DFT results

r²SCAN gives InCaF6 [Fm-3m] a lattice constant a of 8.624 Å, a density of 2.784 g/cm³ and a mean distance to the nearest neighbour of 2.091 Å.

HSE06 gives Ga2InAlS4Se2 [P1] (+1.6% uniaxial strain along [010]) a lattice constant a of 6.682 Å, a lattice constant b of 6.792 Å, a lattice constant c of 6.768 Å, a density of 3.828 g/cm³, a mean distance to the nearest neighbour of 2.330 Å and a shortest distance from Se to its first shell of neighbours of 2.321 Å.